tetragonal Zn₄TaZr₅ (space group P4/mmm, no. 123), (110)-oriented surface, 4.7 Å thick film by hybrid DFT (HSE06) → work function 3.69 eV
cubic Ba₄LiB₃N₆ (space group Im3̄m, no. 229) by AK13 → theoretical band gap 3.75 eV
LaPt3Al2 (space group Cmcm), (110) surface, 12.7 Å film by DFT (r2SCAN) → density of states within about 0.2 eV of the Fermi level 0.491 states/eV per atom
tetragonal In₅ZnRh₂ (space group P4₂/m, no. 84) by DFT (r2SCAN) → volume 21.5 Å³/atom
cubic Mg₂Ca₆O (space group Fm3̄m, no. 225), N replacing O, on 1 of 4 sublattice sites by DFT (LDA) → density of states within about 0.4 eV of the Fermi level 0.836 states/eV per atom
tetragonal GaAgBaGe₂ (space group I4̄m2, no. 119) by DFT (r2SCAN) → lattice constant a 4.638 Å, lattice constant c 10.63 Å
hexagonal BaKSb (space group P6₃/mmc, no. 194), (112̄0)-oriented surface, 8.9 Å thick film by hybrid DFT (HSE06) → theoretical band gap 0.60 eV
Mo5Al (space group C2/m) by SevenNet-0 (machine-learned potential) → bulk modulus 210 GPa
orthorhombic PdTa₂ (space group Fmmm, no. 69), (010)-oriented surface, 12.8 Å thick film by MS0 → density of states within about 0.2 eV of the Fermi level 0.820 states/eV per atom
trigonal Al₂InNAs₂ (space group P3m1, no. 156), (112̄0)-oriented surface, 3.9 Å thick film by DFT (LDA) → ionization energy 5.46 eV
trigonal Al₆RhIr₃ (space group P3m1, no. 156), neutral Al vacancy (site 5 of 6), 30-atom cell, chemical potentials of the pure elements by DFT (r2SCAN) → formation energy 3.31 eV
rhombohedral AmSb (space group R3̄m, no. 166), Ga replacing Sb, on 1 of 14 sublattice sites by DFT (r2SCAN) (remark: doubtful) → density of states within about 0.4 eV of the Fermi level 1.891 states/eV per atom